DFT results

PbReO4Cl (space group Pmn2_1, #31)
functional: DFT (r2SCAN)
Re–O nearest-neighbor distance: 1.71 Å
Pb–O nearest-neighbor distance: 2.49 Å
Pb–Cl nearest-neighbor distance: 2.82 Å

FeV2O6 (space group C2/c, #15)
functional: r2SCAN+U
V–O nearest-neighbor distance: 1.65 Å
Fe–O nearest-neighbor distance: 2.05 Å

tetragonal tungsten bronze Ba3Nb5O15
functional: DFT (r2SCAN)
Nb–O nearest-neighbor distance: 1.96 Å
Ba–O nearest-neighbor distance: 2.80 Å

CaBPO5 (space group P3121)
functional: DFT (r2SCAN)
B–O nearest-neighbor distance: 1.42 Å
P–O nearest-neighbor distance: 1.50 Å
Ca–O nearest-neighbor distance: 2.32 Å